* SnZrCl6 (R-3), Ag substituting for Sn, 1 in 4: r²SCAN calculated widest gap near the Fermi level 2.188 eV, calculated gap between filled and empty levels 0.000 eV
* Ca₂SeTe (P4/mmm): DD-RSH-CAM calculated widest gap near the Fermi level 3.039 eV, calculated gap between filled and empty levels 3.039 eV